Simulation summary

## unsaturated Si bond on an Si atom bonded to one Ge, one O and one Si near the interface of HfO2/SiO2 on Si0.75Ge0.25(001) with the in-plane lattice constant of Si, 0.6 Å into the Si0.75Ge0.25 from interface 1, the upper (001) face of Si0.75Ge0.25 against SiO2, total charge 0, reaction: Si-H + H2S → Si-SH + H2
r²SCAN+rVV10 results
remark: one path at one site in one model; an end point may not be fully relaxed; not checked against measurements
energy of the activated complex (ref. charge-neutral passivated site alone and free H2S): 2.14 eV